First-principles data

We ran PBEsol+SOC on the (110) surface of TiMn2Sb (Fm-3m) (4.2 Å film) (remark: doubtful) and found that its density of states within about 0.2 eV of the Fermi energy is 0.801 states/eV per atom, its largest local spin magnetic moment μ_spin is 2.029 Bohr magnetons and its maximum absolute m_orb over all atomic sites is 0.022 Bohr magnetons.

When MoNi2 (P6/mmm) is calculated with r2SCAN, the density of states within about 0.2 eV of the Fermi energy is 0.805 states/eV per atom and the Fermi velocity averaged over the Fermi surface is 4.333 10⁵ m/s.